Computed values

We ran hybrid DFT (HSE06) on a Ga atom (bonded to 4 O at 1.82 to 1.90 Å; 3.2 Å from the defect's centre; 3.5 Å into the amorphous InGaZn4O7 from the interface) at an O vacancy with added N (charge +2; spin moment 1 μB; 0.6 Å into the amorphous InGaZn4O7 from the interface) in a stack of amorphous Al2O3 on amorphous InGaZn4O7 (remark: one small model of the interface; includes a wider rearrangement of the stack) and found that its ground-state Ga partial charge from intrinsic atomic orbitals is 0.97 e.
We ran hybrid DFT (HSE06) on a Ga atom (bonded to 3 As at 2.41 to 2.45 Å; 3.5 Å from the defect's centre; 2.9 Å into the In0.5Ga0.5As from the interface) at an As dangling bond (backed by one As, one Ga and one In) with O in place of the As (charge 0; 1.5 Å into the In0.5Ga0.5As from the interface) in a stack of Al2O3 on As-terminated In0.5Ga0.5As(001) (remark: one small model of the interface; the alloy is an ordered stand-in) and found that its ground-state Ga partial charge from intrinsic atomic orbitals is 0.24 e.
When a Ga atom (bonded to 1 O at 1.89 Å and 3 N at 1.89 to 1.95 Å; bonded to the added O; 1.5 Å into the GaN from the interface at the N face (000-1) of GaN) at an N dangling bond (backed by three Ga) with O in place of the N (charge 0; 1.1 Å into the GaN from the interface at the N face (000-1) of GaN) in a stack of SiO2 on the polar faces of GaN is calculated with hybrid DFT (HSE06) (remark: one small model of the interface), the ground-state Ga partial charge from intrinsic atomic orbitals is 0.94 e.